Formula & Symmetry & System & Theory & Result \\
\hline
orthorhombic Nb₂Au₂Al & Cmmm, no. 65 & - & r2SCAN & Au quadrupolar coupling constant CQ (absolute value) 299 MHz; max. NQR freq. (Au) 157 MHz \\
monoclinic Y₂PtAg & P2₁/m, no. 11 & - & r2SCAN & platinum electric field gradient (Vzz) -14.3 ×10²¹ V/m²; EFG asymmetry parameter η at the Pt site 0.70 \\
monoclinic Na₂Mn₂Br₇ & C2/m, no. 12 & - & r2SCAN+U+rVV10 shifted to the HSE06 gap & index of refraction n for 589 nm light 1.43 \\
antiperovskite Sc₃PbB & - & n-type conduction & HSE06+SOC & Seebeck coefficient S at T = 900 K and doping concentration 1e+18 cm⁻³ 30 μV K⁻¹; Seebeck coefficient S at T = 900 K and doping concentration 1e+19 cm⁻³ 29 μV K⁻¹; Seebeck coefficient S at T = 900 K and doping concentration 1e+20 cm⁻³ 21 μV K⁻¹; Seebeck coefficient S at T = 900 K and doping concentration 1e+21 cm⁻³ -47 μV K⁻¹ \\